Computed values

Compound & Symmetry & Functional & Remark & Formation energy [eV/atom] \\
\hline
Mg3S2Se & P3m1, No. 156 & BLYP & doubtful: it includes the strain energy of another functional's geometry & -1.63 \\
CuInI4 & R-3m & PBE & doubtful: it includes the strain energy of another functional's geometry & -0.18 \\